{"formula": "gas-phase abstraction NbH3Cp2 + Cl → NbH2Cp2 + HCl", "xc": "ωB97X-D3(BJ)", "length of the first reactant's niobium–hydrogen bond undergoing reaction [Å]": 1.74, "Mayer's bond order for the reacting niobium-hydrogen bond in the first-listed reactant": 0.85, "Nb Hirshfeld charge (first reactant) [e]": 0.41}